DFT results

| formula | space group | case | functional | remark | result |
|---|---|---|---|---|---|
| ferroelectric orthorhombic hafnia | - | C_O defect, in its lowest form at each charge | r2SCAN | the supercell may bias an open shell's anisotropy; not checked against measurements | lowest principal value of the elastic dipole (positive if it expands the crystal) (charge +1, Fermi level at the valence band top) -9.3 eV; middle principal value of the elastic dipole (positive if it expands the crystal) (charge +1, Fermi level at the valence band top) 8.3 eV; highest principal value of the elastic dipole (positive if it expands the crystal) (charge +1, Fermi level at the valence band top) 16.2 eV |
| 4H-silicon carbide | P63mc | V_Si defect, in its lowest form at each charge | r2SCAN | not checked against measurements | lowest principal value of the elastic dipole (positive if it expands the crystal) (charge -2, Fermi level at the valence band top) 0.3 eV; middle principal value of the elastic dipole (positive if it expands the crystal) (charge -2, Fermi level at the valence band top) 0.3 eV; highest principal value of the elastic dipole (positive if it expands the crystal) (charge -2, Fermi level at the valence band top) 14.1 eV |
| AlN (aluminum nitride) | - | Mg_Al–V_N, in its lowest form at each charge | DD-r²SCAN | not checked against measurements | lowest principal value of the elastic dipole (positive if it expands the crystal) (charge +1, Fermi level at the valence band top) 6.4 eV; middle principal value of the elastic dipole (positive if it expands the crystal) (charge +1, Fermi level at the valence band top) 7.3 eV; highest principal value of the elastic dipole (positive if it expands the crystal) (charge +1, Fermi level at the valence band top) 12.8 eV |
| sapphire (aluminum oxide) | - | Co_Al defect, in its lowest form at each charge | HSE06 | not checked against measurements | lowest principal value of the elastic dipole (positive if it expands the crystal) (charge 0) -0.2 eV; middle principal value of the elastic dipole (positive if it expands the crystal) (charge 0) -0.1 eV; highest principal value of the elastic dipole (positive if it expands the crystal) (charge 0) -0.1 eV |